DFT results

1. Nb3As(100) surface in Pm-3n: r2SCAN meta-GGA surface energy 2.21 J m-2
2. Ba3GeCl2 in Immm: r²SCAN+rVV10 calculated E_g 0.00 eV